DFT results

According to rev-vdW-DF2, surface-bound Al(N(CH₃)₂)Cl₂ on RhAl (110), Al/Rh-terminated has a maximum Al-Cl bond length within the adsorbate of 2.29 angstrom.
At the rev-vdW-DF2 level, surface-bound Al(N(CH₃)₂)Cl₂ on CoAl (110), Al/Co-terminated (remark: some starts fell apart, so it may be short-lived) shows a maximum Al-Cl bond length within the adsorbate of 2.33 angstrom.